DFT results

| Compound | Space group | System | Functional | Remark | Result | measured |
|---|---|---|---|---|---|---|
| Nb4B7 | P-6m2 | - | DFT (r2SCAN) | - | width of the hyperbolic range of photon energy 0.00 eV; chroma C* 3; lightness L* 79; redness a* -2; yellowness b* 3; least plasma energy over polarisations 4.41 eV | - |
| Cu3Si5P8 | C2 | - | a learned potential, at 300 K with vibrations, on a structure that the potential relaxed and DFT didn't | - | volume at 300 K with vibrations by a learned potential 17.80 Å³ per atom | - |
| SrCu2Si2 | I4/mmm | - | DFT (r2SCAN) | - | share of sunlight that a flat surface absorbs 44 %; plasmonic quality −ε1/ε2 at 800 nm 0.72; reflectance at 800 nm 59 %; transmittance of daylight through a film 10 nm thick 43 %; contrast of the reflectance between polarisations at 800 nm 25 points; ratio of the second-greatest to the greatest of the three principal plasma energies 0.84 | - |
| ordered Hf0.5Zr0.5O2 | P21212, orthorhombic | - | DFT (r2SCAN) | - | electronic permittivity 4.54; lowest optical vibration at Γ 112 cm⁻¹; highest vibration at Γ, with the longitudinal shift 778 cm⁻¹; mean frequency of the polar vibrations 236 cm⁻¹ | - |
| MnTiO3 | Pnma | - | DFT (r2SCAN) | - | formation energy -2.77 eV/atom | MnTiO3 (R-3): formation enthalpy -1355.6 kJ/mol, or -2.81 eV/atom (298 K) |
| LiAlTeCl2 | Pmn21, orthorhombic | - | DFT (r2SCAN) | - | formation energy -1.45 eV/atom | - |
| half-Heusler VRuSb | - | - | DFT (r2SCAN) | - | electronic permittivity 26.72; lowest optical vibration at Γ 195 cm⁻¹; highest vibration at Γ, with the longitudinal shift 305 cm⁻¹; mean frequency of the polar vibrations 217 cm⁻¹ | - |
| magnesium indium selenide (MgIn2Se4) | P-1, triclinic | - | hybrid DFT (HSE06) | - | theoretical least direct gap 2.02 eV | - |
| strontium indate (SrIn2O4) | Fd-3m, cubic | - | hybrid DFT (HSE06) | - | theoretical least direct gap 3.33 eV; density 6.00 g/cm³; energy above competing phases 33 meV/atom | SrIn2O4 (tunnel structure, Pnma): band gap 3.6 eV |
| Cd3TeO6 | R-3 | temperature: 300 | Boltzmann equation in PET-MAD, on a structure that the potential relaxed and DFT didn't | - | mean lattice thermal conductivity at 300 K by the Boltzmann equation in a learned potential 4.56 W/(m K); lattice thermal conductivity in its best direction at 300 K by the Boltzmann equation in a learned potential 4.88 W/(m K); lattice thermal conductivity in its worst direction at 300 K by the Boltzmann equation in a learned potential 3.91 W/(m K); ratio of the best direction's lattice thermal conductivity to the worst's at 300 K by the Boltzmann equation in a learned potential 1.25; mean lattice thermal conductivity with one isotope of each element at 300 K by the Boltzmann equation in a learned potential 4.58 W/(m K); mean width of the phonons, as a share of their frequency, at 300 K by the Boltzmann equation in a learned potential 3.4 % | - |
| Mg2RuGe | F-43m, cubic | - | DFT (r2SCAN) | - | width of the hyperbolic range of photon energy 0.00 eV; chroma C* 14; lightness L* 73; redness a* 3; yellowness b* 14; least plasma energy over polarisations 5.56 eV | - |
| Ni3Tl2Se2 | R-3m, rhombohedral | - | DFT (r2SCAN) | the magnetic order is undecided | magnetic moment 0.00 μB/atom | - |
| ordered Zr0.5Ti0.5N | R-3m, rhombohedral | - | r2SCAN, for the best-conducting or the mean polarisation | above a zero of ε1 at 2.97 eV that is too damped to count | energy of the lowest plasmon for the best-conducting or the mean polarisation 15.10 eV | - |
| K2Sn2O3 | R32 | - | DFT (r2SCAN) | - | magnetic moment 0.00 μB/atom | - |
| TlCuThSe3 | Cmcm, orthorhombic | - | r2SCAN+rVV10 | - | static dielectric constant 18.6 | - |
| cesium iodate (CsIO3) | Pmn21, orthorhombic | carriers: both | a calculation of masses (PBEsol's bands fitted to HSE06's, with spin-orbit coupling) | - | electron mass in HSE06, in the lightest direction 0.50 mₑ; electron mass in HSE06, in the heaviest direction 1.16 mₑ; density-of-states mass of the electrons in HSE06 0.68 mₑ; assured density-of-states mass of the electrons in HSE06 0.68 mₑ; complexity factor of the electrons in HSE06 1.0; assured complexity factor of the electrons in HSE06 1.0 | - |
| Pt2Cu2BeSi | P4/mmm | - | DFT (r2SCAN) | - | volume 12.5 Å³/atom | - |
| LiGa2SbO6 | R3, rhombohedral | - | DFT (r2SCAN) | - | magnetic moment 0.00 μB/atom | - |
| CuTeI | P21/c | - | r2SCAN+rVV10 | - | formation energy -0.14 eV/atom | - |
| gallium phosphate (GaPO4) | Imma, orthorhombic | - | DFT (r2SCAN) | - | formation energy -2.27 eV/atom | GaPO4 (trigonal, P3121): formation enthalpy -1413 kJ/mol, or -2.441 eV/atom |
| LuCd2 | P6/mmm | - | a learned potential, at 300 K with vibrations, on a structure that the potential relaxed and DFT didn't | - | volume at 300 K with vibrations by a learned potential 23.09 Å³ per atom | - |
| CaCd2 | P63/mmc | - | DFT (r2SCAN) | - | formation energy -0.37 eV/atom | - |
| YAgS2 | R-3m, rhombohedral | - | r2SCAN+rVV10, harmonic | - | lowest optical phonon at Γ (negative if imaginary) by r2SCAN 48 cm⁻¹; highest phonon at Γ without the LO shift by r2SCAN 281 cm⁻¹; lowest phonon among the waves that double the cell (negative if imaginary) by r2SCAN 17 cm⁻¹; most imaginary phonon (negative, or 0 if there is none) by r2SCAN 0 cm⁻¹; top of the phonon spectrum by r2SCAN 312 cm⁻¹; mean phonon frequency by r2SCAN 156 cm⁻¹ | - |
| SrVO2N | P4mm | - | DFT (r2SCAN) | - | volume 12.5 Å³/atom | - |